Simulation summary

r²SCAN+rVV10 on r²SCAN geometries predicts that the recoil ejection of HfCl from the surface of rearranged form of bare monoclinic HfO2(001), then modified (added HCl: 2.8 per nm²) (kick along the outward normal to the group HfCl as a whole, which has 5 Hf-O bonds to the surface and whose Hf lies 2.05 Å below the highest atom, 1.06 nm² cell at 0 K) (remark: not checked against measurements) has an energy required to fully detach neutral HfCl without re-optimisation of either fragment of 20.17 eV.